DFT results

an As vacancy with added F near the interface of Al2O3 on cation-terminated In0.5Ga0.5As(001), 2.0 Å into the In0.5Ga0.5As from interface 1, the upper cation-terminated (001) face of In0.5Ga0.5As against Al2O3 / HSE06 (remark: one site in one model; not checked against measurements) / energy released on binding a free F atom, with the defect in charge state +2 both before and after: 5.47 eV
interfacial N dangling bond backed by three Ga, with F added, in Al2O3/Al0.25Ga0.75N(0001), 1.2 Å into the Al0.25Ga0.75N from interface 2, the N face, (000-1), of Al0.25Ga0.75N against Al2O3 / HSE06 (remark: one site in one model; the site was built around H, so may be tight; a lower structure may be missing; not checked against measurements) / energy released on binding a free F atom, with the defect in charge state 0 both before and after: 2.61 eV / binding energy relative to an isolated F atom (positive if bound) with the Fermi level at the valence band maximum of Al0.25Ga0.75N: 2.61 eV
near-interfacial V_O defect with one F atom added, a-HfO2 on a-SiO2, 2.7 Å into the amorphous HfO2 from interface 1 / r²SCAN (remark: one site in one model; includes a wider rearrangement of the stack; not checked against measurements) / E_bind of F (isolated-atom reference, positive = stable against loss of the atom), EF at the amorphous HfO2 CBM: 7.00 eV
O vacancy with added F near the Si4O5N2/Si(001) interface, 0.6 Å into the amorphous Si4O5N2 from interface 1 / HISS (remark: one site in one model; not checked against measurements) / energy released on binding a free F atom, with the defect in charge state +1 both before and after: 6.97 eV / energy released on binding a free F atom, with the defect in charge state 0 both before and after: 5.99 eV / energy released on binding a free F atom, with the defect in charge state -1 both before and after: 6.88 eV / energy gained on binding a free fluorine atom when the Fermi level lies at the valence band maximum of silicon: 6.62 eV / F detachment energy to a free atom (electron chemical potential at Si midgap, positive if bound): 5.99 eV / dissociation energy to release a free F atom with the Fermi level at the CBM of Si (positive if bound): 6.51 eV